First-principles data

Task: estimate the EAM (force field) result for ZrAuCu4 (F-43m) (+1.6% biaxial strain in the (111) plane).
Answer: frequency of the lowest Γ-point optical mode (negative values denote imaginary frequencies) 68.46 cm^-1

Q: What does DFT-PBEsol give for Rb2Na2MgZn3As4 (Fmm2)?
A: The ΔH_f is -0.4 eV per atom.

Q: What does MACE-MPA-0 (machine-learned potential) give for Hf₂AlSi₂ (Immm, #71)?
A: The cell volume per atom is 17 Å^3/atom.

Q: What does PET-OMAD-S (machine-learned potential) give for Mg₂HfO₄ (C2/m, #12)?
A: The VRH shear modulus G is 61.10 GPa, the VRH Young's modulus is 159.6 GPa, the Poisson's ratio from the Hill-averaged bulk and shear moduli is 0.306, the longitudinal acoustic velocity (polycrystalline average) is 6.344 km s⁻¹, the transverse sound velocity v_t of the polycrystalline aggregate is 3.352 km s⁻¹ and the elastic Debye temperature θ_D is 478.2 K.